[r²SCAN] wurtzite MgO (space group P63mc), neutral Mg interstitial, 36-atom cell, O-rich: E_form = 11.4 eV
[GGA-PBEsol] TiSiO4 (space group Cmmm), neutral O vacancy (next to 1 Si and 2 Ti), 24-atom cell, from the pure elements: E_form = 4.9 eV
[DFT-LDA] gamma-GaSe (space group R3m), neutral Ga vacancy (site 1 of 2), under +2% of biaxial strain in the (0001) plane, 64-atom cell, Se-rich (remark: doubtful: it includes the strain energy of another functional's geometry): E_form = 1.3 eV
[GGA-PBEsol] AlGaP₂ (space group Cm), V_P⁰ center (site 2 of 6), 36-atom cell, from the pure elements: E_form = 3.5 eV